1. Si-Si oxidation in the Si(SiH3)2(OH)-SiH3 silicon cluster model by H2SO5(aq), 3 further explicit waters, etchant at 1 mol/L, its parts already together, an alternative to the lowest path found, one-step oxidation: ωB97M-V/SMD//B3LYP-D4 (remark: this method missed its lab check) Gibbs free energy barrier at 25 °C (largest rise from the reactants or any preceding minimum) 116.4 kJ mol⁻¹
2. aqueous cleavage of the Si-O bond of Si(C2H5)(OH)2-OSiH3 (a cluster model of a low-k film or a silane's monolayer) by HF2⁻, 3 further explicit waters, etchant at 1 mol/L, associative path: LC-ωPBE-D3(BJ)/SMD//B3LYP-D4 (remark: this method missed its lab check; a lower path may exist) Gibbs free energy barrier at 25 °C (largest rise from the reactants or any preceding minimum) 70.7 kJ mol⁻¹, log10 of the per-bond transition state theory rate in s⁻¹ at 25 °C in 1 M etchant 0.4
3. Si(OSiH3)F2–OSiH3 + H2O (aqueous Si–O cleavage, SiO2 cluster model), 3 further explicit waters, in pure water, associative path: PBE0-D3(BJ)/SMD//B3LYP-D4 (remark: this method missed its lab check) Gibbs free energy barrier at 25 °C (largest rise from the reactants or any preceding minimum) 48.3 kJ mol⁻¹, log10 of the reaction rate per bond in 1/s from the Eyring equation for pure water at 25 °C 4.3
4. reaction in water in which HO2⁻ retains its O–O bond while cleaving the Ge–Si bond of a GeH2(SiH3)-SiH3 cluster used to model SiGe, 3 further explicit waters, etchant at 1 mol/L, direct path with no adduct: ωB97M-V/C-PCM//B3LYP-D4 (remark: this method missed its lab check; rough, as its top isn't a saddle; ωB97M-V's barriers for Ge and SiGe are far above those from measured etch rates) Gibbs free energy barrier at 25 °C (largest rise from the reactants or any preceding minimum) 112.1 kJ mol⁻¹, log10 of the per-bond transition state theory rate in s⁻¹ at 25 °C in 1 M etchant -6.8
5. aqueous Si-O scission with HF as the etching species (Si(OSiH3)2F-OSiH3 cluster for SiO2), 3 further explicit waters, etchant at 1 mol/L, an alternative to the lowest path found, associative path: DLPNO-CCSD(T)/CBS//B3LYP-D4 plus ωB97M-V/SMD solvation (remark: this method missed its lab check) Gibbs free energy barrier at 25 °C (largest rise from the reactants or any preceding minimum) 52.5 kJ mol⁻¹
6. the aqueous cleavage of the Si-O bond of Si(OH)3-OPO(OH)2 (a cluster model of phosphosilicate glass) by OH⁻, 3 further explicit waters, etchant at 1 mol/L, associative path: LC-ωPBE-D3(BJ)/SMD//B3LYP-D4 (remark: this method missed its lab check) Gibbs free energy barrier at 25 °C (largest rise from the reactants or any preceding minimum) 45.2 kJ mol⁻¹, log10 of the per-bond transition state theory rate in s⁻¹ at 25 °C in 1 M etchant 4.9
7. aqueous Si(OH)3-OSi(OH)3 + H2PO4⁻ reaction (Si–O cleavage, SiO2 cluster model), 3 further explicit waters, etchant at 1 mol/L, associative path: LC-ωPBE-D3(BJ)/SMD//B3LYP-D4 (remark: this method missed its lab check) Gibbs free energy barrier at 25 °C (largest rise from the reactants or any preceding minimum) 64.7 kJ mol⁻¹, log10 of the per-bond transition state theory rate in s⁻¹ at 25 °C in 1 M etchant 1.5
8. HF-induced splitting of SiF3-OSiH3 (SiO2 model cluster) at its Si–O bond with H3O⁺ as co-reactant under aqueous conditions, 3 further explicit waters, etchant at 1 mol/L, its parts already together, associative path: r2SCAN-D4/SMD//B3LYP-D4 (remark: this method missed its lab check) Gibbs free energy barrier at 25 °C (largest rise from the reactants or any preceding minimum) 45.7 kJ mol⁻¹, log10 of the per-bond transition state theory rate in s⁻¹ at 25 °C with 1 M preformed etchant complex 4.8
9. aqueous cleavage of the Si-O bond of SiF3-OSi(CH3)3 (a cluster model of a silylated oxide or low-k film) by HF, 3 further explicit waters, etchant at 1 mol/L, associative path: r2SCAN-D4/SMD//B3LYP-D4 (remark: this method missed its lab check) Gibbs free energy barrier at 25 °C (largest rise from the reactants or any preceding minimum) 40.3 kJ mol⁻¹, log10 of the per-bond transition state theory rate in s⁻¹ at 25 °C in 1 M etchant 5.7
10. Si-O scission by HF(aq) in Si(OH)3-OGa(OH)2(H2O) (Ga silicate cluster), 3 further explicit waters, etchant at 1 mol/L, associative path: LC-ωPBE-D3(BJ)/SMD//B3LYP-D4 (remark: this method missed its lab check; the metal has fewer neighbors than in many solids, so may react far more easily than its film; the metal may hold too few waters; forms with a further bridge, which can be much lower, were left out) Gibbs free energy barrier at 25 °C (largest rise from the reactants or any preceding minimum) 50.8 kJ mol⁻¹, log10 of the per-bond transition state theory rate in s⁻¹ at 25 °C in 1 M etchant 3.9
11. Si-H scission by OH⁻ (aq., SiH(GeH3)2-H cluster for SiGe), 3 further explicit waters, etchant at 1 mol/L, associative path: LC-ωPBE-D3(BJ)/SMD//B3LYP-D4 (remark: this method missed its lab check) Gibbs free energy barrier at 25 °C (largest rise from the reactants or any preceding minimum) 78.9 kJ mol⁻¹, log10 of the per-bond transition state theory rate in s⁻¹ at 25 °C in 1 M etchant -1.0
12. Si–Si bond cleavage in the SiGe cluster model SiH2(OH)-Si(GeH3)3 by F⁻ in aqueous solution, 3 further explicit waters, etchant at 1 mol/L, associative path: r2SCAN-D4/SMD//B3LYP-D4 (remark: this method missed its lab check) Gibbs free energy barrier at 25 °C (largest rise from the reactants or any preceding minimum) 37.9 kJ mol⁻¹, log10 of the per-bond transition state theory rate in s⁻¹ at 25 °C in 1 M etchant 6.1
13. GeH2(OH)–SnH3 + H2O (aqueous Ge–Sn cleavage, GeSn cluster model), 3 further explicit waters, in pure water, an alternative to the lowest path found, direct path with no adduct: LC-ωPBE-D3(BJ)/SMD//B3LYP-D4 (remark: this method missed its lab check) Gibbs free energy barrier at 25 °C (largest rise from the reactants or any preceding minimum) 131.0 kJ mol⁻¹
14. the aqueous cleavage of the As-O bond of As(OH)2-OAs(OH)2 (a cluster model of the native oxide of a III-V compound of As) by H2O2 (keeping its O-O bond), 3 further explicit waters, etchant at 1 mol/L, direct path with no adduct: LC-ωPBE-D3(BJ)/SMD//B3LYP-D4 (remark: this method missed its lab check; a lower path may exist) Gibbs free energy barrier at 25 °C (largest rise from the reactants or any preceding minimum) 89.3 kJ mol⁻¹, log10 of the per-bond transition state theory rate in s⁻¹ at 25 °C in 1 M etchant -2.8
15. hydrolysis of the Ge–H bond in the germanium cluster model GeH2(GeH3)–H in aqueous solution, 3 further explicit waters, in pure water, direct path with no adduct: ωB97M-V/SMD//B3LYP-D4 (remark: this method missed its lab check; ωB97M-V's barriers for Ge and SiGe are far above those from measured etch rates) Gibbs free energy barrier at 25 °C (largest rise from the reactants or any preceding minimum) 189.3 kJ mol⁻¹, log10 of the reaction rate per bond in 1/s from the Eyring equation for pure water at 25 °C -20.4
16. aqueous In-O scission with HCl as the etching species (In(OH)F(H2O)-OIn(OH)2(H2O) cluster for In2O3), 3 further explicit waters, etchant at 1 mol/L, its parts already together, an alternative to the lowest path found, a path on which the metal first binds the new group: ωB97M-V/C-PCM//B3LYP-D4 (remark: this method missed its lab check; the metal has fewer neighbors than in many solids, so may react far more easily than its film; the metal may hold too few waters; ωB97M-V's barriers on metals are below measured ones; forms with a further bridge, which can be much lower, were left out) Gibbs free energy barrier at 25 °C (largest rise from the reactants or any preceding minimum) 60.5 kJ mol⁻¹